With r²SCAN+rVV10, we obtain for Nb2MoSe6 (C2/m) an average imaginary part of the interband relative permittivity (800–2500 nm) of 10.
With r²SCAN, we obtain for Ta4Ru5Al (P4/mmm) an average imaginary part of the interband relative permittivity (800–2500 nm) of 37.
Calculations on hexagonal IrVGe (P-6m2) with r²SCAN yield an average imaginary part of the interband relative permittivity (800–2500 nm) of 26.
Calculations on CaBe2Ge2-type Ni2PrAs2 with r²SCAN yield an average imaginary part of the interband relative permittivity (800–2500 nm) of 34.
With r²SCAN, we obtain for hexagonal ZnCo3Nb2 (P6_3/mmc) an average imaginary part of the interband relative permittivity (800–2500 nm) of 53.
With r²SCAN, we obtain for orthorhombic SnNiTe (Pmn2_1) an average imaginary part of the interband relative permittivity (800–2500 nm) of 20.
Calculations on Pd5AlSn (P4/mmm) with r²SCAN yield an average imaginary part of the interband relative permittivity (800–2500 nm) of 28.
With r²SCAN+rVV10, we obtain for monoclinic Y6PTe3S2 (C2/m) an average imaginary part of the interband relative permittivity (800–2500 nm) of 22.
With r²SCAN, we obtain for Mn3Si (I4/mmm) an average imaginary part of the interband relative permittivity (800–2500 nm) of 25.
With r²SCAN, we obtain for NbZnAl (Amm2) an average imaginary part of the interband relative permittivity (800–2500 nm) of 38.
With r²SCAN, we obtain for tetragonal Au8Pd4Ba (I4/mmm) an average imaginary part of the interband relative permittivity (800–2500 nm) of 38.
With r²SCAN, we obtain for tetragonal Rh2LaGeSi (I4mm) an average imaginary part of the interband relative permittivity (800–2500 nm) of 26.
Calculations on Hf4CuSi4 (C2/m) with r²SCAN yield an average imaginary part of the interband relative permittivity (800–2500 nm) of 29.
With r²SCAN, we obtain for orthorhombic SnPtY (Pnma) an average imaginary part of the interband relative permittivity (800–2500 nm) of 22.
With r²SCAN, we obtain for rhombohedral Zn17Nd2 (R-3m) an average imaginary part of the interband relative permittivity (800–2500 nm) of 46.
With r²SCAN, we obtain for ScIrGe (Pnma) an average imaginary part of the interband relative permittivity (800–2500 nm) of 20.
With r²SCAN, we obtain for hexagonal In3Pd2IrY3 (P-62m) an average imaginary part of the interband relative permittivity (800–2500 nm) of 34.
Calculations on orthorhombic Al4AuRu3 (Pmmm) with r²SCAN yield an average imaginary part of the interband relative permittivity (800–2500 nm) of 15.
Calculations on Sc2N (R-3m) with r²SCAN yield an average imaginary part of the interband relative permittivity (800–2500 nm) of 21.
With r²SCAN, we obtain for La2MgRh4Ge3 (P-4m2) an average imaginary part of the interband relative permittivity (800–2500 nm) of 32.
With r²SCAN, we obtain for Sc4AsSe3 (Cmmm) an average imaginary part of the interband relative permittivity (800–2500 nm) of 13.
Calculations on tetragonal InRu5Hf2B2 (P4/mbm) with r²SCAN yield an average imaginary part of the interband relative permittivity (800–2500 nm) of 25.
Calculations on tetragonal Al2Au9Sr (I4_1/amd) with r²SCAN yield an average imaginary part of the interband relative permittivity (800–2500 nm) of 55.
With r²SCAN, we obtain for orthorhombic RhHoGe (Pnma) an average imaginary part of the interband relative permittivity (800–2500 nm) of 28.